the reaction Ru(CH2CHCHCH2)(CO)3(g) + 11/2 O2(g) → Ru(s) + 7 CO2(g) + 3 H2(g) was studied in CCSD(T) with measured sublimation enthalpies, where its change in enthalpy on reaction, ΔH, at 298 K equals -24.47 eV.
Within ωB97M(2) with measured sublimation enthalpies and rev-vdW-DF2's formation energy of the solid, the reaction Ni(iPr-dad)2(g) + 2 SiH3N(CH3)2(g) → NiSi2(s) + 4 CH3C(CH2)NH2(g) + 2 CH3NCH2(g) + 2 C2H4(g) + 2 H2(g) (iPr-dad: 1,4-diisopropyl-1,4-diazabutadiene) (remark: the same calculation in ωB97M-V missed its lab check) is found to have a change in enthalpy on reaction, ΔH, at 298 K of 3.20 eV.